DFT results

- NaGaO2 (I-42d): hybrid DFT (HSE06) calculated band gap 4.5 eV
- Ti3Ir2NiAl3 (P-62m, #189): MACE-MPA-0 (machine-learned potential) bulk modulus K 147 GPa
- trigonal BaSi2 (P-3m1), -2.4% uniaxial strain along [11-20], other dimensions held: DFT-LDA electronic DOS in a window of about ±0.2 eV centered on the Fermi energy 0.344 states/eV per atom, mean Fermi velocity ⟨v_F⟩ 6.067 10⁵ m/s, elastic strain energy 5.517 meV per atom, σ (uniaxial, tension positive) -3.300 GPa
- B19 MoRh (Pmma, #51), uniaxial [010] strain of +2.4%, laterally clamped: HISS electronic DOS in a window of about ±0.2 eV centered on the Fermi energy 0.612 states/eV per atom, mean Fermi velocity ⟨v_F⟩ 6.237 10⁵ m/s, σ (uniaxial, tension positive) 13.16 GPa